We ran PET-MAD corrected by rev-vdW-DF2, by classical dynamics on lithium aluminum hydride [I4_1/a, #88] and found that its H diffusion activation energy E_a (2% of H sites vacant, MD with a DFT-corrected MLIP) is 0.23 eV, its log10 of the H tracer diffusion coefficient (or its upper bound) at 600 K with 2% H vacancies, from MD with a DFT-corrected potential is -6.04 cm²/s and its log H-ion conductivity (or upper bound) at 600 K with 2% H vacancies is -0.80 log₁₀ of S/cm.